Compound, Symmetry, System, Theory, Remark, Substitution energy [eV]
TiCu2Sb, P4/mmm, "Ge atom occupying a Sb lattice site (GeSb), on 1 of 8 sublattice sites", r²SCAN+D3(BJ), -, -0.29
Na2CdSTe, P3m1, "Hg atom occupying a Cd lattice site (HgCd), on 1 of 9 sublattice sites", PET-OMAD-S (machine-learned potential), -, 0.58
ZrNi6Si4, P-6m2, "Sn atom occupying a Si lattice site (SnSi) (6-fold site), on 1 of 12 sublattice sites", r²SCAN+SOC, doubtful: it includes the strain energy of another functional's geometry, 1.80
SrNi4O8, R-3m, "Re substituting for Ni (site 1 of 2), 1 in 8", DFT (PBEsol), doubtful, -1.64
Pt4GaSi, P4/mmm, "Zn atom occupying a Ga lattice site (ZnGa), on 1 of 4 sublattice sites", DFT (PBEsol), -, 0.70
Y5Si3, P63/mcm, "Ti substituting for Y (15-fold site), 1 in 20", hybrid DFT (HSE06), doubtful: it includes the strain energy of another functional's geometry, 1.51
ZrCo3B2, P6/mmm, "C atom occupying a B lattice site (CB), on 1 of 12 sublattice sites", DFT (r2SCAN), -, 1.15
Ni8N, Fm-3m, "Pd atom occupying a Ni lattice site (PdNi) (13-fold site), on 1 of 32 sublattice sites", DFT (PBEsol), -, 0.53
RuIr3Si2, Pmc21, "Fe atom occupying an Ir lattice site (FeIr) (next to 6 Ir, 2 Ru and 5 Si), on 1 of 12 sublattice sites", DFT (PBEsol), -, 0.38
palladium ditelluride (PdTe2), Pnma, "Se atom occupying a Te lattice site (SeTe) (site 2 of 2), on 1 of 16 sublattice sites", DFT (r2SCAN), -, 0.18
Ga7AlAs8, Fmm2, "In atom occupying a Ga lattice site (InGa) (site 2 of 3), on 1 of 14 sublattice sites", PBEsol+D3, doubtful: it includes the strain energy of another functional's geometry, 0.32
L12 Fe3Ga, -, "Co atom occupying a Ga lattice site (CoGa), on 1 of 8 sublattice sites", DFT (PBEsol), -, 1.40
eta-carbide-type Ti3Cu3O, -, "F atom occupying an O lattice site (FO), on 1 of 4 sublattice sites", hybrid DFT (HSE06), -, 2.52
Y3RuO7, C2221, "Zr atom occupying an Y lattice site (ZrY) (6-fold site), on 1 of 12 sublattice sites", hybrid DFT (HSE06), not the ground state; doubtful: it includes the strain energy of another functional's geometry, -0.09
W2RuNi, P4/mmm, "Ir substituting for Ru, 1 in 8", DFT (PBEsol), -, -0.53
Zr3GaN, Cmcm, "O atom occupying a N lattice site (ON), on 1 of 6 sublattice sites", DFT-LDA, doubtful: it includes the strain energy of another functional's geometry, -1.46